At the DFT (r2SCAN) level, interstitial H at the core of the basal 90° Shockley partial dislocation with Si core atoms in SiC in P6$_{3}$mc (4H polytype, Burgers vector 1/3⟨1-100⟩, line along ⟨11-20⟩, glide plane (0001), core structure: glide set, with the double-period reconstruction, one defect per 12.3 Å of line) (remark: this method missed its lab check in Si) shows a binding energy to the dislocation (positive if they attract, charge +1) of 1.49 eV, a binding energy to the dislocation (positive if they attract, charge 0) of 1.50 eV and a binding energy to the dislocation (positive if they attract, charge -1) of 0.74 eV.
At the HSE06 on r²SCAN geometries level, As_Ga substitutional defect at a 30° Shockley partial with Ga core in GaAs in F$\bar{4}$3m (Burgers vector 1/6⟨112⟩, line along ⟨110⟩, glide plane (111), core structure: glide set, with its core atoms paired along the line, one defect per 16.0 Å of line) (remark: the same calculation in r2SCAN missed its lab check in Si; includes the potential of a charged line, which depends on the cell) shows a binding energy to the dislocation (positive if they attract, Fermi level at mid-gap, charge +2 at the core and +1 in the bulk) of 1.51 eV, a binding energy to the dislocation (positive if they attract, charge +2) of 1.69 eV and a binding energy to the dislocation (positive if they attract, charge +1) of 1.29 eV.